r2SCAN run on MnFe₂Co₃ [P4/mmm, No. 123], +1.2% (110) biaxial strain finished: strain normal to the (110) plane = -0.677 %
r2SCAN run on chalcopyrite zinc germanium phosphide, -0.5% (110) biaxial strain finished: strain normal to the (110) plane = 0.263 %
r2SCAN run on rutile germanium dioxide, -1% (110) biaxial strain finished: strain normal to the (110) plane = 0.344 %
r2SCAN run on LuSc₃S₄F₄ [I4mm, No. 107], +1.5% (110) biaxial strain finished: strain normal to the (110) plane = -1.349 %